First-principles data

ZnZr3 (Pm-3m, #221) by GGA-PBEsol (remark: without LO-TO splitting) -> highest phonon wavenumber at q = 0 (without LO–TO splitting) 194 cm⁻¹
Ag8W (I4/mmm, #139) by LDA -> calculated energy gap 0.00 eV
Al4PBiSb2 (P-4m2, #115) by PET-OMat-S (machine-learned potential) -> heat of formation -0.15 eV atom⁻¹
Sn2Pd3Mg2 (R3m, #160) by GGA-PBEsol -> compression modulus 105 GPa
ScAsO4 (Pbcn) by GAM -> direction-averaged hole mass m_h (harmonic mean) 4.326 m₀
Nb2LuYO8 (I-4, #82) by GGA-PBEsol -> average electronic part of the relative permittivity 4.955, mean long-wavelength refractive index 2.226, n_e − n_o -0.071
Hg2Mg2Te3Se (Cm, #8) by TASK -> direction-averaged hole mass m_h (harmonic mean) 0.374 m₀
Cu3Ni2 (R-3m, #166) by r²SCAN -> density of states within about 0.2 eV of the Fermi energy 0.597 states/eV per atom, electron spin polarization in an energy window around E_F -33.41 %, highest spin moment of any atom 0.343 Bohr magnetons
SnGeSSe (R3m, #160), +3% biaxial strain in the (0001) plane by MS0 -> strain energy E_s 11.30 meV atom⁻¹, average in-plane stress (tensile positive) 2.358 GPa
Cd5Hg3S5Se3 (P3m1, #156) by GGA-PBEsol -> compression modulus 57 GPa
IrBaGe (P4/nmm, #129), +1.5% biaxial strain in the (001) plane by HSE (remark: doubtful: it relaxed to a cell whose proportions differ from the given one's by over 8%; without LO-TO splitting) -> highest phonon wavenumber at q = 0 (without LO–TO splitting) 234 cm⁻¹
SnGeS2Se2 (C2) by GGA-PBEsol -> average distance from the Ge site to its 4 nearest neighbors 2.654 Å
LuY2LaO6 (P3m1, #156) by GGA-PBEsol -> heat of formation -3.52 eV atom⁻¹
Ga2MgO4 (Cmcm, #63), on the lattice of MgAl2O4 by LDA -> calculated smallest direct gap 3.937 eV
PtMn3C (P-4m2, #115) by r²SCAN -> density of states within about 0.4 eV of the Fermi energy 0.413 states/eV per atom, G_VRH 90.72 GPa, VRH Young's modulus 225.1 GPa, elastic tensor component C11 286.8 GPa, elastic tensor component C12 59.58 GPa, elastic tensor component C13 73.48 GPa
ZnScAl2 (F-43m, #216) by MS2 (remark: doubtful) -> average Fermi velocity 6.426 10⁵ m/s